First-principles data

formula & symmetry & method & result \\
\hline
Br6 Ca2 Pb4 Se3 & P$\bar{3}$m1 & r2SCAN+rVV10 & smallest vertical gap to the next band up among states near the conduction band edge 0.66 eV; minimum splitting between the top two valence bands near the VBM 0.48 eV; mean in-plane effective mass of electrons m$_{e}$* 0.21 m_0 \\
I2 In1 La1 O1 & P4/nmm & DFT (r2SCAN) & smallest vertical gap to the next band up among states near the conduction band edge 0.28 eV; minimum splitting between the top two valence bands near the VBM 0.44 eV; r²SCAN mean in-plane hole mass 0.65 m_0 \\
Br5 Ge6 H1 & P3m1 & DFT (r2SCAN) & smallest vertical gap to the next band up among states near the conduction band edge 0.05 eV; minimum splitting between the top two valence bands near the VBM 0.00 eV; energy separation between the CBM and the opposite-spin conduction band edge 0.00 eV; absolute VBM offset between spin channels 0.00 eV; average intralayer effective mass of electrons at the r²SCAN level 0.11 m_0 \\
alpha-TiNBr & Pmmn & r2SCAN+rVV10 & smallest vertical gap to the next band up among states near the conduction band edge 1.26 eV; minimum splitting between the top two valence bands near the VBM 0.17 eV; mean in-plane effective mass of electrons m$_{e}$* 0.28 m_0 \\